DFT results

[DFT (PBEsol)] Mg2Pt6C [Fm-3m]: lowest optical phonon at the zone centre (negative if imaginary) = 73.78 cm⁻¹
[hybrid DFT (HSE06)] V4GaGe [P4/mmm, No. 123], +2% biaxial strain in the (001) plane, other dimensions held: density of states within about 0.2 eV of the Fermi level = 0.421 states/eV per atom, energy relative to the unstrained cell = 14.33 meV/atom, mean in-plane stress, positive in tension = 8.139 GPa